Calculated properties

compound & space group & functional & remark & result \\
\hline
SrCo2V2O8 & I41cd & r2SCAN+U & - & band-gap shift per unit pressure -23.4 meV/GPa; theoretical volumetric deformation potential of the energy gap 2.20 eV; theoretical rate of change of the minimum vertical gap with the natural logarithm of volume 2.20 eV; log-log slope of magnetic moment versus volume 0.08; bulk modulus 94.0 GPa \\
C4H8Br2O2Zn & P21/c & r2SCAN+rVV10 & - & band-gap shift per unit pressure 13.5 meV/GPa; theoretical volumetric deformation potential of the energy gap -0.18 eV; bulk modulus 13.6 GPa \\
pyrite-type CdS$_{2}$ & - & r²SCAN & - & band-gap shift per unit pressure 16.2 meV/GPa; theoretical volumetric deformation potential of the energy gap -1.08 eV; theoretical rate of change of the minimum vertical gap with the natural logarithm of volume -2.09 eV; bulk modulus 67.0 GPa \\
CaMnO$_{2}$ & Pmmn, orthorhombic & r2SCAN+U & - & band-gap shift per unit pressure 27.4 meV/GPa; theoretical volumetric deformation potential of the energy gap -3.70 eV; theoretical rate of change of the minimum vertical gap with the natural logarithm of volume -3.55 eV; log-log slope of magnetic moment versus volume 0.10; bulk modulus 135 GPa \\
weberite-type Pr$_{3}$NbO$_{7}$ & - & r²SCAN & 4f levels left out & band-gap shift per unit pressure -6.5 meV/GPa; theoretical volumetric deformation potential of the energy gap 0.84 eV; theoretical rate of change of the minimum vertical gap with the natural logarithm of volume 2.08 eV; bulk modulus 131 GPa \\
C$_{30}$H$_{22}$Co$_{2}$N$_{4}$O$_{10}$ & P$\bar{1}$, triclinic & r2SCAN+rVV10 & - & band-gap shift per unit pressure -48.8 meV/GPa; theoretical volumetric deformation potential of the energy gap 1.01 eV; theoretical rate of change of the minimum vertical gap with the natural logarithm of volume 0.99 eV; log-log slope of magnetic moment versus volume 0.00; bulk modulus 20.6 GPa \\
kesterite Cu$_{2}$BeSnSe$_{4}$ & - & r²SCAN & - & band-gap shift per unit pressure 45.1 meV/GPa; theoretical volumetric deformation potential of the energy gap -3.06 eV; theoretical rate of change of the minimum vertical gap with the natural logarithm of volume -3.06 eV; bulk modulus 68.0 GPa \\
AgAlO2 & P63/mmc & r²SCAN & - & band-gap shift per unit pressure 16.6 meV/GPa; theoretical volumetric deformation potential of the energy gap -2.86 eV; theoretical rate of change of the minimum vertical gap with the natural logarithm of volume -4.63 eV; bulk modulus 172 GPa \\
CrTiGeO6 & No. 102 & r2SCAN+U & - & band-gap shift per unit pressure 13.0 meV/GPa; theoretical volumetric deformation potential of the energy gap -3.20 eV; theoretical rate of change of the minimum vertical gap with the natural logarithm of volume -3.42 eV; log-log slope of magnetic moment versus volume 0.59; bulk modulus 246 GPa \\
Pd$_{2}$Sc$_{2}$O$_{7}$ & Fd$\bar{3}$m, cubic & r²SCAN & - & band-gap shift per unit pressure 13.2 meV/GPa; theoretical volumetric deformation potential of the energy gap -2.86 eV; theoretical rate of change of the minimum vertical gap with the natural logarithm of volume -3.54 eV; bulk modulus 217 GPa \\
HgC$_{4}$N$_{2}$H$_{4}$Br$_{2}$ & Imma, orthorhombic & r2SCAN+rVV10 & - & band-gap shift per unit pressure -206 meV/GPa; theoretical volumetric deformation potential of the energy gap 3.36 eV; theoretical rate of change of the minimum vertical gap with the natural logarithm of volume 2.98 eV; bulk modulus 16.3 GPa \\
LiBiHfS$_{4}$ & Imma, orthorhombic & r²SCAN & - & band-gap shift per unit pressure -73.0 meV/GPa; theoretical volumetric deformation potential of the energy gap 3.46 eV; theoretical rate of change of the minimum vertical gap with the natural logarithm of volume 3.30 eV; bulk modulus 47.3 GPa \\
Cs$_{3}$CoBr$_{5}$ & I4/mcm, tetragonal & r2SCAN+U+rVV10 & - & band-gap shift per unit pressure -64.9 meV/GPa; theoretical volumetric deformation potential of the energy gap 0.93 eV; theoretical rate of change of the minimum vertical gap with the natural logarithm of volume 0.81 eV; log-log slope of magnetic moment versus volume 0.00; bulk modulus 14.3 GPa \\
lanthanum silver oxysulfide (LaAgOS) & P4/nmm, tetragonal & r²SCAN & - & band-gap shift per unit pressure 25.5 meV/GPa; theoretical volumetric deformation potential of the energy gap -1.97 eV; theoretical rate of change of the minimum vertical gap with the natural logarithm of volume -1.97 eV; bulk modulus 77.2 GPa \\
AgSiTeO$_{6}$ & C2/c, monoclinic & r²SCAN & - & band-gap shift per unit pressure 4.1 meV/GPa; theoretical volumetric deformation potential of the energy gap -0.46 eV; theoretical rate of change of the minimum vertical gap with the natural logarithm of volume -0.32 eV; log-log slope of magnetic moment versus volume -0.06; bulk modulus 112 GPa \\
BaAl$_{4}$Sb$_{2}$O$_{12}$ & I4/m, tetragonal & r²SCAN & - & band-gap shift per unit pressure 46.4 meV/GPa; theoretical volumetric deformation potential of the energy gap -7.51 eV; theoretical rate of change of the minimum vertical gap with the natural logarithm of volume -7.51 eV; bulk modulus 162 GPa \\